Simulation summary

PBE run on Sc2InAlN4 in No. 12, applied [100]–[010] shear of +4.5% finished: m_h* (harmonic average over directions) = 0.619 mₑ, strain energy E_s = 5.706 meV atom⁻¹, stress in shear = 3.650 GPa